Simulation summary

According to DFT (LDA), a neutral vacancy on the magnesium sublattice in Mg6GaO8 (Fm-3m, no. 225) (30-atom simulation cell) has a N(E) within ~0.4 eV of E_F of 0.751 states/eV per atom.